amorphous SiO2 with 2.1 OSiMe3 and 2.1 OH per nm², O atom (in O3; bonded to 2 O) of reacted O3 (turned into CH3O3 (with CH3 from the slab, on Si)), coverage 0.69 per nm² by HSE06 ΔSCF on r2SCAN+rVV10 geometries (remark: not checked against measurements; one small patch, and a learned potential made the glass; the surface is metastable, as it has a lower form; other products may be lower; less sure, as electrons probably drifted into a level that the hole pulls down) => oxygen 1s core-level binding-energy shift relative to O bonded to 2 O in gaseous O₃ -7.74 eV
Si, substitutional palladium by r2SCAN => minimum Pd–Si interatomic distance in charge state +2 2.41 Å, displacement of Pd from the lattice site in charge state +2 0.07 Å, minimum Pd–Si interatomic distance in charge state +1 2.37 Å, displacement of Pd from the lattice site in charge state +1 0.08 Å
surface reaction ZrBr₄* + AlI₂* → AlBrI₂* + ZrBr₃* on an Al-terminated (110) slab of D0_23 ZrAl₃ by optB88-vdW//rev-vdW-DF2 (remark: the same calculation in rev-vdW-DF2 missed its lab check; further bonds break past the saddle) => reaction barrier referenced to the separately adsorbed reactants 0.68 eV
Hf on Zr's site in amorphous Ru50Zr50, mean over sites by RPBE on r2SCAN geometries (remark: not checked against measurements; a learned potential made the glass; only 1 site gave a value) => substitutional formation energy referenced to bulk Hf and bulk Zr -0.05 eV
one S atom + pristine monolayer graphene (free-standing) by r2SCAN+rVV10 (remark: barely checked against measurements) => energy required to remove the atom from its most stable site to the free-atom state 0.57 eV
hydroxylated hexagonal La2O3(0001), with 10.0 OH per nm², reaction O-H* + Zr(NEtMe)4 → O-Zr(NEtMe)3* + HNEtMe (first ligand exchange), 1.20 nm² cell by rev-vdW-DF2//r2SCAN+rVV10 (remark: r2SCAN+rVV10 missed its lab check on barriers; crowded by its periodic images; includes a rearrangement after desorption) => energetic span δE, max(Ej − Ei) with state j after state i, desorption included 0.19 eV
amorphous gallium-zinc oxide (1:5 Ga:Zn), Zn atom (bonded to 4 O; 2.37 Å from the defect) at interstitial H (charge -1; as a hydroxyl; nearest metals Zn at 2.4 Å, Zn at 2.4 Å, Zn at 2.5 Å, Ga at 2.6 Å and Zn at 2.8 Å) by r2SCAN (remark: not checked against measurements; a learned potential made the glass; metals trap two of the electrons, and in HSE06 such forms are almost never as stable as charge +1; without the cell's charged background, about 0.2 eV higher per unit of positive charge; with the core hole its sign may differ) => initial-state chemical shift of the Zn 1s binding energy from its mean in the defect-free film 0.04 eV, defect-induced initial-state shift in the Zn 1s binding energy of the same atom 0.01 eV
hydroxylated monoclinic HfO₂(001) surface bearing 7.6 bridging OH/nm², after 1.9 OH/nm² were substituted by Br, 1.05 nm² supercell by r2SCAN+rVV10 => HOMO level of the slab's upper half relative to vacuum -6.86 eV, CBM of the slab's upper half vs. vacuum -2.69 eV